Simulation summary

crystal & space group & case & method & remark & result \\
\hline
aqueous equilibrium [WO3(OH)]⁻ + HF + H2O ⇌ [WO2F(OH)2(H2O)]⁻ & - & - & PBE0-D3(BJ)/SMD//B3LYP-D4 with 12 explicit outer waters & not checked against measurements, and ωB97M-V/SMD's mean absolute error on binding constants is 1.8 log units & log10 of the equilibrium constant at 25 °C 2.2 \\
4H-SiC & P6₃mc, hexagonal & Ti-vacancy pair (Ti(Si)–v(Si)), 4H polytype, charge -2, spin 1, on the hexagonal site of Si and the quasi-cubic site of Si, about Cs symmetry, nucleus: Ti with 4 C at 1.85 to 2.10 Å, part of the defect, 4.4 Å from the atom with the most spin & r2SCAN on HSE06 geometries & transition-metal guests' couplings missed their lab check; in a test radical the isotropic part was over 25% off the all-electron value & isotropic ⁴⁷Ti hyperfine coupling a 0.34 MHz; axial ⁴⁷Ti hyperfine coupling b (A∥ = a + 2b) 0.08 MHz \\
rhombohedral Bi2Te3 & R-3m & B on Bi's site & r2SCAN+rVV10 & - & Bader charge of the B atom (defect charge 0) 0.01 e \\
dissociation of H from adsorbed BHOC(CH₃)(CHC(CH₃)(O)), leaving BOC(CH₃)(CHC(CH₃)(O))* with H* also adsorbed, at Mo(321) & - & - & optB88-vdW//rev-vdW-DF2 & the same calculation in rev-vdW-DF2 missed its lab check & activation barrier from the adsorbed reactant 0.23 eV \\